With RPBE, we obtain for the (001) Ti12Al7Si17 surface (Amm2) (slab: large) a DFT-RPBE adsorption energy E_ads of H of 0.08 eV.